Computed values

compound, space group, case, functional, remark, result
L10 FeNi, P4/mmm, pair: Fe Ni, "PET-OMATPES scaled to r2SCAN, in a cluster expansion on structures that the potential relaxed and DFT didn't", -, "order–disorder transition temperature from an MLIP-based cluster expansion scaled to DFT 1060 K; temperature at which the structure becomes fully disordered in a machine-learning potential's cluster expansion, rescaled to DFT 1080 K; antisite fraction at 1000 K (MLIP cluster expansion scaled to DFT) 13.4 %; E_ord (MLIP-CE, scaled to DFT) 64 meV atom⁻¹"
RhSbAs, "P2_1/c, no. 14", pair: As Sb, "PET-MAD scaled to r2SCAN, in a cluster expansion on structures that the potential relaxed and DFT didn't", -, "order–disorder transition temperature from an MLIP-based cluster expansion scaled to DFT 1610 K; antisite fraction at 1000 K (MLIP cluster expansion scaled to DFT) 4.7 %; E_ord (MLIP-CE, scaled to DFT) 70 meV atom⁻¹"
AgInSeS, "I2_12_12_1, no. 24", pair: Ag In, "PET-MAD scaled to r2SCAN+rVV10, in a cluster expansion on structures that the potential relaxed and DFT didn't", -, "order–disorder transition temperature from an MLIP-based cluster expansion scaled to DFT 1910 K; temperature at which the structure becomes fully disordered in a machine-learning potential's cluster expansion, rescaled to DFT 1950 K; antisite fraction at 1000 K (MLIP cluster expansion scaled to DFT) 0.0 %; E_ord (MLIP-CE, scaled to DFT) 95 meV atom⁻¹"
spinel cadmium indium sulfide, -, pair: Cd In, "PET-MAD scaled to r2SCAN, in a cluster expansion on structures that the potential relaxed and DFT didn't", -, "order–disorder transition temperature from an MLIP-based cluster expansion scaled to DFT 1840 K; antisite fraction at 1000 K (MLIP cluster expansion scaled to DFT) 5.6 %; E_ord (MLIP-CE, scaled to DFT) 47 meV atom⁻¹"
CuGeAsS, R3m, pair: As Ge, "PET-MAD scaled to r2SCAN, in a cluster expansion on structures that the potential relaxed and DFT didn't", or higher, "order–disorder transition temperature from an MLIP-based cluster expansion scaled to DFT 4000 K; temperature at which the structure becomes fully disordered in a machine-learning potential's cluster expansion, rescaled to DFT 4000 K"